First-principles data

crystal & space group & case & theory & remark & e²qQ/h of ⁷³Ge [MHz] & Voronoi atomic spin population ρ [electrons] \\
\hline
rutile GeO$_2$ & P4$_2$/mnm & vacancy on the oxygen sublattice, charge +1, spin 1/2, about C2v symmetry, nucleus: Ge with 5 O at 1.82 to 1.90 Å, with the most spin, mean of 2 alike & PBEsol on HSE06 geometries & this charge is never the stable one & 16.2 & 0.188 \\